Calculated properties

| formula | symmetry | case | measured | functional | remark | result |
|---|---|---|---|---|---|---|
| ordered AlP<sub>0.25</sub>As<sub>0.75</sub> | I-42m | neutral Al-on-P antisite defect (AlP), 64-atom cell | - | DFT-r2SCAN | - | net spin magnetisation per cell 2 Bohr magnetons; highest spin magnetic moment among all atomic sites 0.352 Bohr magnetons |
| La2 N4 W1 | Fddd | (010) surface, 8.0 Å film | - | DFT-HSE06 | - | E<sub>surf</sub> 1.39 J m⁻² |
| Sr<sub>3</sub>V<sub>2</sub>O<sub>8</sub> (strontium orthovanadate) | R-3m | Sr-site Nb (Nb<sub>Sr</sub>) (10-fold site), 1 in 6 | undoped Sr3V2O8 (rhombohedral, R-3m): optical gap 3.85 eV (fundamental absorption boundary, optical absorption) | mBEEF | - | theoretical width of the largest electronic gap close to E<sub>F</sub> 1.921 eV; theoretical energy gap between occupied and unoccupied states 0.714 eV |
| UNiPt4 | F-43m | - | - | DFT-HSE06 | doubtful: it includes the strain energy of another functional's geometry | E<sub>mix</sub> (ref. UPt<sub>5</sub> and UNi<sub>5</sub>, both F-43m) 118.5 meV atom⁻¹ |